{"formula": "(100) CaPdCuGa2 surface", "sg": "#119", "case": "6.4 Å thick", "xc": "DFT (LDA)", "surface energy [J/m2]": 1.2}
{"formula": "TaCu", "sg": "P4/nmm", "case": "(101) surface, 10.4 Å film", "xc": "DFT-r2SCAN", "surface energy [J/m2]": 2.5}